First-principles data

formula & space group & functional & result \\
\hline
ordered Mg0.5Zn0.5Ga & Pnma & r²SCAN & number of electrons in occupied 3d states per Zn atom 10; centre of gravity of the occupied Zn 3d states with respect to the Fermi energy -7.99 eV; number of electrons in occupied 4s states per Ga atom 1.3; centre of gravity of the occupied Ga 4s states with respect to the Fermi energy -6.66 eV; number of electrons in occupied 4p states per Ga atom 2.8; centre of gravity of the occupied Ga 4p states with respect to the Fermi energy -3.79 eV \\
ordered Mg0.25Hg0.75Te & I-42m & r²SCAN+rVV10 & hydrostatic pressure coefficient of the energy gap 72.4 meV/GPa; computed band gap volume deformation potential -3.03 eV; computed aV (lowest direct gap) -3.03 eV; K 41.9 GPa \\